First-principles data

rutile-type CaBr2 [P42/mnm] by DFT (LDA) → theoretical Eg 4.11 eV
tetragonal Mn-Pt compound MnPt7 [I4/mmm] by PBEsol+DMFT → theoretical Eg 0.00 eV
K4AuICl2 [P2/m] by DD-RSH-CAM → theoretical Eg 4.59 eV
orthorhombic As2 Ga3 In3 P4 [Pmm2] by DFT-HSE06 → theoretical Eg 1.35 eV
monoclinic Mg-Ag-Zn-Hg compound Mg2AgZn2Hg [C2/m], +2.25% biaxial strain in the (001) plane by DFT-r2SCAN → theoretical Eg 0.00 eV
monoclinic Ge2 Nb1 Si2 W1 [Cm] by BEEF-vdW → theoretical Eg 0.00 eV
KZnP [P4/nmm] by TASK → theoretical Eg 1.08 eV
hexagonal Mo-Ru-Al compound Mo2RuAl3 [P63/mmc] by HSE12s+SOC → theoretical Eg 0.00 eV
monoclinic As1 Ca4 Li2 Na2 P2 Sb1 [Pm] by DFT-HSE06 → theoretical Eg 1.97 eV
Sc2InAlN4 [Cmmm] by sX-LDA → theoretical Eg 1.87 eV
Na2Be2AsP [Imma] by DFT-HSE06 → theoretical Eg 2.06 eV
orthorhombic rhenium molybdenum boride (ReMoB2) [Amm2], on the lattice of ReCrB2 by DFT-r2SCAN → theoretical Eg 0.00 eV